- tetragonal P4mm BaTiO₃(001) slab between two Ru-terminated RuAl(001) contacts held at the same potential, 16 cation planes thick, ending in TiO2 below and BaO above, CsCl-type RuAl strained to fit the film, abrupt single-domain model: TASK on r2SCAN+rVV10 geometries (remark: not checked against measurements; the electrode is strained by up to 5.9%; carriers spilled into the film in r2SCAN+rVV10, so barriers and fields reflect a pinned band edge, not the interface; such voltages were far off in lab checks, mostly with the wrong sign) built-in voltage (top electron barrier minus bottom, at zero displacement field) -0.57 V
- diamond cubic Si (Fd-3m), interstitial Mn, charge +1, spin 2, about C3v symmetry, nucleus: Si with 4 Si at 2.35 to 2.36 Å, 4.75 Å from the atom with the most spin: PBEsol on HSE06 geometries (remark: the isotropic part lacks core polarization) isotropic ²⁹Si hyperfine coupling a 2.29 MHz, axial ²⁹Si hyperfine coupling b (A∥ = a + 2b) -0.29 MHz
- gas-phase dissociative electron attachment e⁻ + PCl2(SMe) → PCl(SMe)⁻ + Cl: ωB97M-V//ωB97X-D3(BJ) (remark: not checked against measurements) thermochemical threshold energy at 0 K 1.58 eV
- the reaction Ru(C6H6)(chd)* → Ru(chd)* + C6H6* on Ru(0001) precovered with 5.0 O per nm², 1.59 nm² cell, chd: 1,3-cyclohexadiene: r2SCAN+rVV10//rev-vdW-DF2 (remark: the same calculation in rev-vdW-DF2 missed its lab check on clean surfaces' barriers; DFT didn't follow the whole path; the saddle is mainly another motion than the bond's breaking) activation barrier from the adsorbed reactant 1.22 eV
- α-quartz SiO2 (P3221), Re on Si's site, net spin 1 μB at charge +2 and 2 μB at charge +1: HISS (remark: this method missed its lab check) transition level above valence band (+2/+1) 1.94 eV, transition level below conduction band (+2/+1) 7.04 eV
- wurtzite GaN alloyed with Y at 33.3% of the cation sites, stress-free, Ga₃₂Y₁₆N₄₈ SQS supercell, one configuration: LDA (remark: not checked against measurements) lattice constant a 3.367 Å, lattice constant c 5.245 Å
- pristine TiN (100) facet, S atom (bonded to 3 O and C) of intact adsorbed MeSO3H, adsorbate coverage of 0.86 per nm²: r2SCAN ΔSCF on r2SCAN+rVV10 geometries (remark: its lab check passed, but had no case like this; at best metastable, as a reacted form is lower) core-level S 2p3/2 binding energy (from the Fermi level, calibrated to one measured line) 169.85 eV
- missing oxygen atom in the amorphous Ga₂O₃ network, 180-atom model no. 8: HISS + transition-state theory with r2SCAN prefactors (remark: a learned potential made the glass; not checked against measurements; the highest saddle's energy is only estimated) log10 of the defect's diffusivity in cm²/s (at 100 °C, Fermi level at the conduction band minimum, with trapping at charge 0) -53.8, log10 of the defect's diffusivity in cm²/s (at 200 °C, Fermi level at the conduction band minimum, with trapping at charge 0) -42.8, log10 of the defect's diffusivity in cm²/s (at 300 °C, Fermi level at the conduction band minimum, with trapping at charge 0) -35.6, log10 of the defect's diffusivity in cm²/s (at 400 °C, Fermi level at the conduction band minimum, with trapping at charge 0) -30.5
- decomposition of chemisorbed or physisorbed CH₃C to surface-bound CH₂C and H on Ni/Si-terminated NiSi(111): harmonic transition-state theory on optB88-vdW//rev-vdW-DF2 (remark: the same calculation in rev-vdW-DF2 missed its lab check on barriers) log10 of the forward rate constant in s⁻¹ (200 °C) 4.2, log10 of the forward rate constant in s⁻¹ (300 °C) 5.6, log10 of the forward rate constant in s⁻¹ (400 °C) 6.7, log10 of the backward rate constant in s⁻¹ (300 °C, per site at unit coverages) 3.4
- SiH(NMe2)3 adsorbed on hydroxylated monoclinic HfO2(-111), with 2.3 terminal OH and 2.3 bridging OH per nm², molecularly adsorbed at 0.76 per nm²: RPBE-D3//r2SCAN+rVV10 (remark: not checked against measurements) adsorption energy (negative if bound) -1.15 eV
- self-trapped holes (a peroxide at charge +2) in amorphous In2O3, on atoms within a few Å of an O site at the top of the valence band, originally bonded to In at 2.09 Å, In at 2.15 Å, In at 2.25 Å: HSE06 (remark: a learned potential made the glass; not checked against measurements, and a related check on crystals missed; one site in one model) transition level below conduction band (+2/0) 1.04 eV, transition level above valence band (+2/0) 1.09 eV
- metal-insulator-metal stack of amorphous HfO₂ and amorphous SiO₂ with TiN(001) electrodes (oxygen excess of 1.7 nm⁻²), added O atom (bonded to 1 Ti at 2.02 Å and 2 Hf at 2.08 to 2.09 Å; 2.0 Å into the amorphous HfO2 from the electrode's outer plane) at interstitial O (2.0 Å into the amorphous HfO2 from the electrode's outer plane) in a stack: LAK ΔSCF on r2SCAN geometries (remark: atoms' shifts narrowly missed their lab check; one small model of the interface; includes a wider rearrangement of the stack; atoms move off their sites; the oxide's binding energies are probably too high) core-level O 1s binding energy (from the Fermi level, calibrated to one measured line) 530.63 eV